{"compound": "F diffusion along the coincidence interface of Cu(111) with Ru(0001)", "system": "matched at 13:12 surface cells, rotated by 16.1°, Ru strained by -2.7% and -2.7%", "method": "RPBE", "remark": "the same calculation in r2SCAN missed its lab check; an idealized interface", "energy of the substitutional F above the most stable state of F there [eV]": 0.00, "energy of the pair of substitutional F and a vacancy on Cu sites above the most stable state of F there [eV]": 0.48, "energy of the interstitial F above the most stable state of F there [eV]": 0.68}
{"compound": "F diffusion along the coherent interface of Ir(111) with Ru(0001)", "system": "domain matching at 1:1 surface unit cells, 0° twist, Ru carrying strains of 0.5% and 0.5%", "method": "RPBE", "remark": "the same calculation in r2SCAN missed its lab check; an idealized interface", "energy of the substitutional F above the most stable state of F there [eV]": 0.00, "energy of the pair of substitutional F and a vacancy on Ir sites above the most stable state of F there [eV]": 0.50, "energy of the interstitial F above the most stable state of F there [eV]": 2.02}
{"compound": "F diffusion along the Σ9 (221)[1-10] symmetric tilt grain boundary in fcc Ir", "method": "RPBE", "remark": "the same calculation in r2SCAN missed its lab check", "energy of the substitutional F above the most stable state of F there [eV]": 0.00, "energy of the pair of substitutional F and a vacancy on Ir sites above the most stable state of F there [eV]": 0.92, "energy of the interstitial F above the most stable state of F there [eV]": 1.23}
{"compound": "F diffusion in fcc Al along the Σ3 (111) symmetric tilt grain boundary with tilt axis [1-10]", "method": "r2SCAN", "remark": "this method missed its lab check", "energy of the substitutional F above the most stable state of F there [eV]": 0.00, "energy of the pair of substitutional F and a vacancy on Al sites above the most stable state of F there [eV]": 0.04, "energy of the interstitial F above the most stable state of F there [eV]": 0.34}